DFT results

Crystal  Case  Theory  Remark  Mean effective coordination number CN_eff for cation plane 1 from the top surface and its counterpart from the bottom surface
vacuum-separated HfO2 (112) slab containing 8 cation planes and constructed from the tetragonal structure (space group P42/nmc)  indexed on a 3.6 × 3.6 × 5.2 Å cell, with 2 H2O taken up on each face per 36 Å² cell  r2SCAN+rVV10  not checked against measurements; it may have no barrier to the lower form; only metastable  5.9